Computed values

| Compound | Symmetry | System | Method | Work function φ [eV] |
|---|---|---|---|---|
| PdZn₃ | I4/mmm | (100) face, 5.5 Å film | r2SCAN+SOC | 4.37 |
| La₄AsTe₃ | R-3m | (10-10) face, 6.4 Å film | PBEsol | 2.97 |
| Mg₃Y₃PtPd₂ | P-62m | (10-10) face, 6.3 Å film | PBEsol | 3.22 |
| Hf2GeN | P63/mmc | (11-20) surface, 8.0 Å film | BEEF-vdW | 3.75 |